Calculated properties

Task: estimate the r²SCAN result for Ti2SiWC4 in No. 8.
Answer: average volume per atom 12.3 Å³ per atom

Q: What does OFR2 give for Au substituting for Ni (next to 4 Co, 4 Fe and 4 Ni) in MnFeCo2Ni4 in P4mm (1 in 16) (remark: doubtful: it includes the strain energy of another functional's geometry)?
A: The energy of substitution is 0.67 eV.

Task: estimate the HSE result for Pb3S2Se in Immm.
Answer: unit-cell edge length a 4.265 angstrom, lattice parameter b 6.044 angstrom, unit-cell parameter c 12.81 angstrom, mass density 7.692 g/cc, mean nearest-neighbour distance 2.987 angstrom and minimum interatomic distance 2.974 angstrom

Task: estimate the r²SCAN result for a substitutional Pb impurity (Pb_Ag) in Ag in No. 225 (1 out of 27).
Answer: unit-cell edge length a 4.136 angstrom, average nearest-neighbor distance at the 12-coordinate dopant site 2.978 angstrom and relative variation of the volume per atom 2.409 %

Q: What does r²SCAN give for a Cl substitutional on S (Cl_S) (site 1 of 4) in YInGeS4 in No. 4 (1 out of 16)?
A: The net magnetic moment of the simulation cell (spin only) is 1 Bohr magnetons and the largest on-site spin moment is 0.224 Bohr magnetons.

Q: What does r²SCAN give for Sn2Ge3C in No. 156?
A: The average volume per atom is 22.5 Å³ per atom.

Task: estimate the rev-vdW-DF2 result for Al2Te2S3 in No. 12.
Answer: average volume per atom 25.6 Å³ per atom

Task: estimate the GGA-PBEsol result for neutral Ti on the Pt site (Ti_Pt) in Ti2PtNiAl2 in No. 187 (36 atoms per supercell).
Answer: mean density of states in a window of roughly ±0.4 eV centred on EF 0.766 states/eV per atom